DFT results

1. KMg(NH)(NH2) (Pnma): r²SCAN shifted to the HSE06 gap refractive index along the a axis at 589 nm 1.70, b-axis refractive index at 589 nm 1.71, n (E ∥ c, λ = 589 nm) 1.73